DFT results

constrained RPA (on r2SCAN's bands without spin) run on V₂SiO₄ in #227, bands: r2scan finished: U_cRPA (frontier d bands) = 5.1 eV, Hund's exchange J_H of the frontier d bands from constrained RPA = 0.48 eV, U/W (cRPA, frontier d bands) = 1.29, ratio (cost of electron transfer between two ions)/(orbital broadening by hopping) = 1.56
r2SCAN+U run on LiNbO3-type FeScO₃ finished: ρ_calc = 4.54 g/cm³, decomposition energy (negative if stable) = 31 meV atom⁻¹
DFT-r2SCAN run on barium titanium technetium oxide Ba₃TiTc₂O₉ in #38 finished: net magnetization = 0.00 μ_B/atom
DFT-r2SCAN run on intermetallic Rh₃Zn in #221 finished: ρ_calc = 11.39 g/cm³, decomposition energy (negative if stable) = 87 meV atom⁻¹, cohesive energy = 4.58 eV per atom, DOS(E_F) = 1.10 per eV per atom